A ruthenium-for-germanium substitution in α-quartz germanium dioxide was studied in HSE06 (remark: less sure for a partly filled d or f shell; a charge may not be stable; the host's gap may be too narrow), where its transition level below conduction band (-1/-2) equals 0.03 eV.
BaZrO3 (barium zirconate) [Pm-3m, #221] (cubic perovskite structure, stretched along [100] with the remaining stresses relaxed to zero) was studied in PBEsol (remark: not checked against measurements; in r2SCAN an instability sets in before the peak), where its engineering tensile strain at the peak stress equals 22.5 %.
A scandium-for-magnesium substitution in MgZn3Se4 [P-43m, #215] (atomically ordered alloy) was studied in r2SCAN, where its distance from the Sc atom to its nearest neighbour, Se (charge +1) equals 2.59 Å, its displacement of the Sc atom from the lattice site (charge +1) equals 0.01 Å, its distance from the Sc atom to its nearest neighbour, Se (charge 0) equals 2.63 Å and its displacement of the Sc atom from the lattice site (charge 0) equals 0.01 Å.
HF2⁻ attack on a MoO2(OH)-OMoO2OH cluster representing MoO3 with Mo–O bond rupture in aqueous medium (2 additional explicit water molecules, 1 M etchant, pathway in which the metal first binds the incoming group) was studied in ωB97M-V/SMD//B3LYP-D4 (remark: this method missed its lab check; the metal has fewer neighbors than in many solids, so may react far more easily than its film; the metal may hold too few waters; ωB97M-V's barriers on metals are below measured ones; forms with a further bridge, which can be much lower, were left out), where its gas-phase electronic part of the Gibbs energy barrier at 25 °C equals 32.8 kJ/mol, its continuum solvation part of the Gibbs energy barrier at 25 °C equals 3.0 kJ/mol, its zero-point part of the Gibbs energy barrier at 25 °C equals -5.2 kJ/mol, its thermal enthalpy part of the Gibbs energy barrier at 25 °C equals -0.2 kJ/mol and its entropic (-TΔS) part of the Gibbs energy barrier at 25 °C equals -2.3 kJ/mol.
Within ωB97M-V/SMD//B3LYP-D4, the aqueous-phase hydrolysis of the Sc-N linkage by water in the Sc(OH)F(H2O)-NHSc(OH)2(H2O) cluster representing ScN (3 extra explicit H2O, pure water, hydrolysis reaction) (remark: this method missed its lab check; includes the metal's uptake of water; the metal may hold too few waters; forms with a further bridge, which can be much lower, were left out) is found to have an electronic energy of the reactant complex relative to the separated reactants of -135.5 kJ/mol, an electronic energy of the transition state relative to the separated reactants (Sc-N breaks and H transfer) of -92.5 kJ/mol and an electronic energy of the product complex relative to the separated reactants of -192.6 kJ/mol.
Within rev-vdW-DF2, HCOOH on Ir(211) in the presence of preadsorbed acac (1.6 ligands/nm²) (1.82 nm² cell, acac: acetylacetonate) (remark: this method missed its lab check on clean surfaces; the layer rearranges into a lower form than its reference; the search may have missed a lower arrangement of the layer; the clean surface's cell may differ in width) is found to have a change in adsorption energy from the clean surface (positive if weaker) of 0.12 eV.
Within r2SCAN+rVV10 on r2SCAN geometries, the recoil ejection of Cl from the surface of (110)-oriented molybdenum with 10.7 × 10¹⁴ chlorine atoms/cm² added to its bare surface (PKA: outermost Cl with 1 Cl–Mo bond to the surface, direction: outward normal, cell: 0.84 nm², temperature: 0 K) (remark: the same calculation in r2SCAN missed its lab check on differences between elements' cohesive energies) is found to have a frozen-atom removal energy (to take neutral Cl far away with every atom frozen) of 3.55 eV.
The band of the Si-O stretch of OH bonded to Si (mixed with the motion of the slab's own bonds; the higher in wavenumber of 2 such; one mode per cell) at the reacting site before the step Al-O-H* + HfCl4 → Al-O-HfCl3* + HCl (earlier: AlMe3 monomer binds at O-H and loses Me as CH4, then H2O replaces the grafted group's Me with OH, releasing CH4 (twice)) on Q³ α-cristobalite SiO2(101) surface (4.9 SiOH nm⁻²) (cell area 1.6 nm²) was studied in r2SCAN+rVV10 (remark: not checked against measurements), where its infrared intensity (per cell, field normal to the surface) equals 23 km/mol.
An O atom (bonded to 1 In and 3 Zn; 3.39 Å from the defect) at an O vacancy holding one H (charge -1; as H on metal; the missing O was bonded to 1 Ga and 3 Zn; nearest metals Zn at 1.5 Å, Ga at 1.7 Å, Zn at 2.0 Å, Zn at 2.3 Å and Ga at 3.4 Å) in In-Ga-Zn oxide (amorphous, 1:3:6 metal atomic ratio) was studied in r2SCAN (remark: such values missed their lab check; a learned potential made the glass; metals trap two of the electrons, and in HSE06 such forms are almost never as stable as charge +1), where its quadrupole coupling C_Q of ¹⁷O equals 1.48 MHz and its field-gradient asymmetry η equals 0.77.
Within HSE06 ΔSCF on r2SCAN+rVV10 geometries, a surface Cu atom (bonded to O, and to Cl of the adsorbate; 0.7 Å below the adsorbate-free surface's top heavy atom; Cu-O 1.88 Å, Cu-adsorbate Cl 2.23 Å) beside reacted Si(nPr)Cl3 (split into C3H7Cl2Si (on Cu and O) and Cl (on Cu)) on bare Cu2O(111) (coverage 0.81 per nm²) (remark: its lab check passed, but had no case like this; another termination may be more stable; the surface is metastable, as it has a lower form; includes a rearrangement of the slab; other products may be lower; less sure for a transition metal in a compound) is found to have a core-level Cu 2p3/2 binding-energy shift (relative to the substrate's own line) of 0.46 eV.
Sn4 cluster adsorbed on the bare WC(0001) surface with W termination (unreacted with the surface) was studied in PBEsol (remark: the same calculation in r2SCAN+rVV10 missed its lab check; a larger cell may hold a lower, longer shape), where its energy of the heaped or upright form less the flat-lying form equals 1.58 eV.
HCO adsorbed on (10-15)-oriented Ru precovered with ethylbenzene at 1.8 × 10¹⁴ molecules/cm² (1.69 nm² cell, PhEt: ethylbenzene) was studied in optB88-vdW//rev-vdW-DF2 (remark: the same calculation in rev-vdW-DF2 missed its lab check on clean surfaces; the clean surface's cell may differ in width), where its change in adsorption energy from the clean surface (positive if weaker) equals 0.05 eV.
gaseous VO (name: vanadium monoxide) was studied in CCSD(T)//ωB97X-D3(BJ) (remark: spin-contaminated), where its adiabatic electron affinity equals 1.20 eV.
the reaction Ti(CH3)2Cp2* → Ti(CH3)Cp2* + CH3* on Si-terminated C54-TiSi2(111) precovered with 13.2 H per nm² (surface cell area 1.82 nm²) was studied in rev-vdW-DF2 (remark: this method missed its lab check on clean surfaces' barriers; the surface itself rearranges; the layer rearranges into a lower form than its reference; the layer has a lower arrangement that the search missed; counts from the reactant's rearranged layer; the top may be too high, as its layer is in a higher form than the reactant's; the search may have missed a lower arrangement of the layer; may include a further rebuilding of the surface; only an estimate, as no saddle converged), where its activation barrier from the adsorbed reactant equals 0.85 eV.
Within HISS, a W vacancy near the amorphous HfO2/monolayer WS2 interface (3.1 Å into monolayer WS2 from interface 2, site bonded to 6 S) (remark: one site in one model; one charge is only metastable; includes a wider rearrangement of the stack; not converged with the cell's size; a broken-symmetry spin state; the same calculation in HSE06 missed its lab check) is found to have a transition level above valence band of monolayer WS2 (+4/+3) of -0.29 eV.
the reaction Si2H6* → 2 SiH3* on Si-terminated MnP-type RhSi(011) (axes b < a < c) precovered with 12.6 Si per nm² (surface cell area 1.58 nm²) was studied in harmonic transition-state theory on RPBE//rev-vdW-DF2 (remark: the search may have missed a lower arrangement of the layer), where its log10 of the backward rate constant in s⁻¹ (300 °C, per site at unit coverages) equals -5.3 and its log10 of the reaction probability per collision from the gas (300 °C) equals -13.8.
Within r2SCAN with HSE06 band edges, an iron-for-tantalum substitution in ferroelectric lithium tantalate [R3c, #161] (remark: a further charge may be stable; this method missed its lab check) is found to have a lowest stable charge of -3 e.
A zirconium-for-cadmium substitution in zinc-blende cadmium telluride was studied in G0W0@r2SCAN + r2SCAN+rVV10 relaxation energies (remark: spin-orbit coupling matters here, and is left out; less sure for a partly filled d or f shell; not converged with the cell's size; not checked against measurements), where its transition level above valence band (+2/+1) equals 1.16 eV.
An O atom (bonded to 1 In, 1 Ga and 1 Zn; to 1 In, 1 Ga and 2 Zn without the defect; 2.80 Å from the defect) at interstitial H (charge +1; as a hydroxyl; nearest metals Ga at 2.4 Å, Zn at 2.4 Å, Ga at 2.9 Å, Zn at 3.0 Å and In at 3.3 Å) in In-Ga-Zn oxide (amorphous, 2:1:2 metal atomic ratio) was studied in LAK on r2SCAN geometries (remark: such values missed their lab check; a learned potential made the glass; the sign means little, as η is near 1), where its quadrupole coupling C_Q of ¹⁷O equals 4.26 MHz.
Within ωB97M-V/C-PCM//B3LYP-D4 with no outer waters and a literature proton hydration energy, the reaction [Ba(NH3)(H2O)8]²⁺ ⇌ [Ba(NH3)(OH)(H2O)6]⁺ + H2O + H⁺ in aqueous solution (remark: the same calculation in ωB97M-V/SMD missed its lab check) is found to have a pKa at 25 °C of 15.5.
Within r2SCAN+rVV10, Be+Hf co-substituted AlN in the zinc blende structure (cation site fractions: Be 25%, Hf 25%) (relaxed lattice parameters and positions (zero stress), one Al24Be12Hf12N48 SQS, no configurational averaging) is found to have a mean Bader charge of Al of 2.48 e, a mean Bader charge of Hf of 2.29 e, a mean Bader charge of Be of 1.73 e and a mean Bader charge of N of -2.25 e.
Within optB88-vdW on rev-vdW-DF2 geometries, an ordered monolayer of the phosphonic acid C11H26NO3P (R-PO(OH)2 → RPO3H* + H*, R = 11-aminoundecyl, H* on a surface anion) on adsorbate-free α-Al2O3(0001) (2-molecule cell, 3.41 molecules/nm²) (remark: this kind of calculation missed its lab check; such changes were mostly too negative; protons moved, so the layer isn't quite the equation's product; includes a rearrangement of the surface) is found to have a change in work function on coating (the step in the vacuum level, with no band bending) of -0.51 eV.
A carbon interstitial in beta-silicon nitride [P63/m, #176] (charge state -2, free-carrier scattering neglected, defect concentration 1 × 10²⁰ cm⁻³) was studied in HSE06 (partly with r2SCAN force constants) + T-matrix and Boltzmann transport (remark: the same calculation in r2SCAN missed its lab check on dopants that give free carriers; the defect's scattering is probably a little low; this method makes the pure crystal's conductivity far too high), where its mean phonon-defect scattering rate from the force-constant change alone (2 THz) equals 1.7 ns⁻¹, its mean phonon-defect scattering rate from the force-constant change alone (3 THz) equals 20 ns⁻¹, its mean phonon-defect scattering rate from the force-constant change alone (4 THz) equals 35 ns⁻¹, its mean phonon-defect scattering rate from the force-constant change alone (6 THz) equals 110 ns⁻¹, its mean phonon-defect scattering rate from the force-constant change alone (8 THz) equals 130 ns⁻¹ and its mean phonon-defect scattering rate from the force-constant change alone (12 THz) equals 140 ns⁻¹.
A Ga atom (bonded to 5 O; 2.19 Å from the defect) at an O vacancy holding one H (charge -1; as H on metal; the missing O was bonded to 3 Ga; nearest metals Ga at 1.7 Å, Ga at 1.8 Å, Ga at 2.2 Å, In at 3.2 Å and Ga at 3.4 Å) in amorphous In-Ga-O with In:Ga = 1:5 was studied in r2SCAN (remark: such values missed their lab check; a learned potential made the glass; metals trap two of the electrons, and in HSE06 such forms are almost never as stable as charge +1; the sign means little, as η is near 1), where its quadrupole coupling C_Q of ⁷¹Ga equals -10.3 MHz and its field-gradient asymmetry η equals 0.94.